Computed values

We ran r²SCAN on AuNiSn2 in P-3m1, No. 164 and found that its resistivity at 300 K of a square wire 8 nm wide in r2SCAN is 20.4 μΩ cm.
When Ca2CuCl5 in C2/m is calculated with r²SCAN+rVV10, the energy of formation is -2.2 eV per atom.
When InNaS2 in R-3m, No. 166 (temperature: 300) is calculated with Boltzmann equation in PET-MAD (on a structure that the potential relaxed and DFT didn't), the mean lattice thermal conductivity at 300 K by the Boltzmann equation in a learned potential is 3.00 W/(m K), the lattice thermal conductivity in its best direction at 300 K by the Boltzmann equation in a learned potential is 3.40 W/(m K), the lattice thermal conductivity in its worst direction at 300 K by the Boltzmann equation in a learned potential is 2.00 W/(m K), the ratio of the best direction's lattice thermal conductivity to the worst's at 300 K by the Boltzmann equation in a learned potential is 1.69, the mean lattice thermal conductivity with one isotope of each element at 300 K by the Boltzmann equation in a learned potential is 3.00 W/(m K) and the mean width of the phonons, as a share of their frequency, at 300 K by the Boltzmann equation in a learned potential is 3.7 %.
We ran HSE on zirconium nitride fluoride (ZrNF) in P21/c, No. 14 and found that its volume is 13 Å³ per atom.
When LiNaS in P4/nmm, No. 129 (temperature: 300, bands: hse06, carriers: holes, doping: 19) is calculated with strained cells' levels (r²SCAN, without spin-orbit coupling), the holes' deformation potential is 2.6 eV.
We ran r²SCAN on NaPd3Sb2 in P6mm, No. 183 and found that its density is 7.73 g/cm³, its cohesive energy is 3.48 eV/atom and its states at Fermi level is 0.43 per eV per atom.
We ran r²SCAN on LaO6PbSb in P312, No. 149 and found that its calculated band gap is 2.7 eV.
When lanthanum(III) tungstate (La2W3O12) in C2/c, No. 15 is calculated with r²SCAN, the net moment is 0.0 μB per atom.
When Ba5Ge3 in I4/mcm, No. 140 is calculated with r²SCAN, the spin polarisation of the current, negative for the minority spin is 0.0 %, the lowest plasma frequency of any direction is 0.85 eV, the highest plasma frequency of any direction is 1.50 eV, the resistivity times mean free path is 92.6 10⁻¹⁶ Ω m², the resistivity times mean free path, along the best axis is 74.0 10⁻¹⁶ Ω m² and the resistivity times mean free path, along the worst axis is 186.6 10⁻¹⁶ Ω m².
When InMgSe3Si in P-31m, No. 162 is calculated with r²SCAN+rVV10, the calculated band gap is 1.5 eV.
When potassium aluminum sulfate (KAl(SO4)2) in R-3, No. 148 is calculated with r²SCAN, the static permittivity is 6.
When AlMgSb in I4/mmm, No. 139 (wavelength: 532, thickness: 10) is calculated with r²SCAN, the least plasma energy over polarisations is 3.67 eV, the energy of the lowest plasmon is 14.90 eV and the width of the hyperbolic range of photon energy is 0.00 eV.